Formula & Space group & Case & Theory & Remark & Magnetic moment per atom [μB per atom] \\
\hline
Mn2FeCo & P4/mmm & -2% uniaxial strain along [001] & LDA (VWN) & - & 1.71 \\
MgMnSe2 & P-3m1 & - & SCAN & not the ground state & 1.25 \\
Fe4AsP & P21/m & moments aligned ferromagnetically & r2SCAN & - & 1.35 \\
Li2Mn2PAs & P4mm & - & PBE & - & 0.00 \\